formula & space group & case & method & result \\
\hline
Ag2HgSiSe3Te & Cm & +0.75% biaxial strain in the (010) plane & GGA-PBEsol & electronic density of states near the Fermi level (within about 0.2 eV) 0.065 states/eV per atom; strain energy 0.664 meV/atom; avg. in-plane stress (+ = tension) 0.556 GPa \\
Ga3Co6Fe & P21/m & - & MACE-MPA-0 (machine-learned potential) & B_0 182 GPa \\
Ag2CaSi2 & I4/mmm & -2.4% (100) biaxial strain & OFR2 & calculated band gap 0.0 eV \\
GaIn5As2Sb4 & Pm & uniaxial strain ∥ [010]: +1%, transverse dimensions constant & r²SCAN & mean NN distance 2.889 Å; minimum first-shell coordination distance d_min of Sb 2.981 Å; maximum first-shell Sb–neighbour separation r_max 3.126 Å \\
LaFCl2 & R3m & - & HSE06+D3 & calculated band gap 6.0 eV \\
Cr2Cu2SbS6 & C2/m & spins 120° spiral & WC & net spin moment 0.0 μ_B/atom \\
NiAg5In4 & C2/m & -1.2% biaxial strain in the (001) plane & HSE06 & calculated band gap 0.0 eV \\
GaFe3Mg2 & R-3m & - & TPSS & net spin moment 1.1 μ_B/atom \\
Sc4P3S & Cmmm & -0.8% biaxial strain in the (100) plane & vdW-DF-C09 & volume per atom 18 A^3/atom \\
Li2ZnSiTe4 & I-42m & - & GGA-PBEsol & electron band mass 0.23 m₀ \\
Ti4HfSe10 & P-3m1 & at the lattice parameters of HfSn4Se10 & rMS-RPBEl & calculated minimum direct band gap 0.297 eV \\
TiZrHfSe6 & P312 & +1% (0001) biaxial strain & HSE06+D3 & lattice strain Δd/d_0 of the (0001) planes -0.408 % \\